DFT results

r2SCAN gives the (001) surface of CaSeO4 in I41/a (ending in 2 O over CaSe) an outer atoms move out from slab middle (O) of 0.03 Å.
r2SCAN predicts that the (11-20) surface plane of GaInZn4O7 in P6_3/mmc, hexagonal (GaInZn4O7 termination above GaInZn4O7) has an outer atoms move out from slab middle (Ga) of -0.09 Å and an outer atoms move out from slab middle (In) of -0.12 Å.
r²SCAN+rVV10 predicts that the (001) surface of LiBa2N in P42/nmc (ending in Li over Ba) has an outer atoms move out from slab middle (Li) of -0.02 Å.
r²SCAN+rVV10 predicts that the (10-11) surface plane of Bi2CaSr2 in P-3m1, trigonal (Sr termination above Bi) has an outer atoms move out from slab middle (Sr) of -0.13 Å.
r2SCAN gives the (011) surface plane of magnesium pyrovanadate in C2/c, monoclinic (2 O termination above O) an outer atoms move out from slab middle (O) of -0.07 Å.
r2SCAN gives the (111) surface plane of GaMnRh2 in Fm-3m, cubic (a half-occupied layer of Mn termination above Rh) an outer atoms move out from slab middle (Mn) of -0.08 Å.
r2SCAN gives the (101) surface plane of Ruddlesden–Popper Ti2Sr3O7 (a half-occupied layer of O termination above TiO, O and Sr) an outer atoms move out from slab middle (O) of -0.14 Å.
r2SCAN gives the (010) surface of Ba3Al10GeO20 in C2/m (ending in 2 O over 2 Al) an outer atoms move out from slab middle (O) of -0.01 Å.
r2SCAN predicts that the (100) surface plane of Pt2Ta in Cmcm, orthorhombic (Pt termination above Ta) has an outer atoms move out from slab middle (Pt) of -0.05 Å.
r²SCAN+rVV10 predicts that the (010) surface plane of HgRbSbSe3 in P2_1/c, monoclinic (Rb (out of RbSe) termination above a half-occupied layer of Hg, Se (out of RbSe) and 2 Se) has an outer atoms move out from slab middle (Rb) of -0.47 Å.
r2SCAN gives the (001) surface plane of InRu2Y2 in Immm, orthorhombic (Y termination above Ru2In) an outer atoms move out from slab middle (Y) of -0.18 Å.
r2SCAN predicts that the (100) surface of CrRh2Te4 in C2/m (ending in half a plane of Cr over 2 Te) has an outer atoms move out from slab middle (Cr) of -0.22 Å.
r2SCAN predicts that the (121) surface of FeIr4 in I4/m (ending in FeIr4 over FeIr4) has an outer atoms move out from slab middle (Ir) of -0.06 Å and an outer atoms move out from slab middle (Fe) of 0.01 Å.
r2SCAN predicts that the (001) surface plane of TiCa4N4 in P-1, triclinic (Ca termination above CaN) has an outer atoms move out from slab middle (Ca) of -0.05 Å.
r2SCAN predicts that the (101) surface plane of Pd4Sb in I4/m, tetragonal (Pd termination above Pd and Sb) has an outer atoms move out from slab middle (Pd) of -0.19 Å.
r2SCAN gives the (110) surface plane of rock salt zirconium(IV) carbide in Fm-3m, cubic (ZrC termination above ZrC) an outer atoms move out from slab middle (C) of -0.10 Å and an outer atoms move out from slab middle (Zr) of -0.14 Å.
r²SCAN+U gives the (11-1) surface plane of fergusonite cerium orthoniobate (O termination above Ce) an outer atoms move out from slab middle (O) of 0.06 Å.
r2SCAN gives the (001) surface plane of In2PtSr2 in C2/m, monoclinic (In termination above Sr) an outer atoms move out from slab middle (In) of -0.22 Å.
r2SCAN predicts that the (110) surface plane of rock salt calcium monosulfide (a half-occupied layer of CaS termination above CaS) has an outer atoms move out from slab middle (Ca) of -0.23 Å and an outer atoms move out from slab middle (S) of -0.05 Å.
r²SCAN+U gives the (001) surface plane of VAlGa2O6 in C2/c, monoclinic (O termination above 2 O) an outer atoms move out from slab middle (O) of -0.02 Å.
r2SCAN predicts that the (001) surface plane of Nb3Sc2Ge4 in Pnma, orthorhombic (Nb termination above 2 Ge) has an outer atoms move out from slab middle (Nb) of -0.20 Å.
r2SCAN gives the (010) surface plane of calcium monoaluminate in P2_1/m, monoclinic (CaAl2O4 termination above CaAl2O4) an outer atoms move out from slab middle (Ca) of 0.04 Å and an outer atoms move out from slab middle (O) of 0.03 Å.
r²SCAN+rVV10 gives the (100) surface plane of Tl2Cd3Sb3 in C2/m, monoclinic (TlSb termination above Tl) an outer atoms move out from slab middle (Tl) of 0.15 Å and an outer atoms move out from slab middle (Sb) of 0.30 Å.
r2SCAN predicts that the (010) surface plane of lithium aluminium chloride in P2_1/c, monoclinic (2 Cl (out of AlCl3) termination above AlCl (out of AlCl3) and Cl) has an outer atoms move out from slab middle (Cl) of 0.01 Å.